DFT results

reduced-density amorphous InGaZnO4 (ρ = 5.24 g cm⁻³), O atom (bonded to 1 In, 1 Ga and 1 Zn at 1.83 to 2.05 Å), quenched, defect-free, sample ID 8 / r²SCAN (remark: such values missed their lab check; a learned potential made the glass) / quadrupole coupling C_Q of ¹⁷O: 4.69 MHz / field-gradient asymmetry η: 0.67